Computed values

clean m-HfO2(001), surface Hf atom (bonded to 5 O, and to O of the adsorbate; 0.9 Å below the adsorbate-free surface's top heavy atom; one of 2 alike) beside reacted H2O (split into OH (on Hf) and H (on O)), adsorbate coverage of 0.95 per nm² | r2SCAN on r2SCAN+rVV10 geometries (remark: the surface is metastable, as it has a lower form; other products may be lower) | ground-state Bader charge of Hf: 2.63 e | Bader charge on core-ionised Hf, counting the hole's positive charge: 2.77 e | max–min spread in initial-state Hf 4f7/2 chemical shifts among like atoms: 0.25 eV